DFT results

r²SCAN run on Zn at the Σ11 (332)[1-10] symmetric tilt grain boundary in bcc Mo, most stable site, one solute atom per 0.93 nm² finished: d_min(Zn-Mo) at the Zn solute = 2.54 Å, Bader charge of solute Zn = -0.39 e, atomic volume of the Zn solute (Voronoi) = 15.5 Å³